DFT results

Ti2RuZn in P4/mmm by PET-OMAD-S (machine-learned potential) → mean atomic volume 14.6 A^3/atom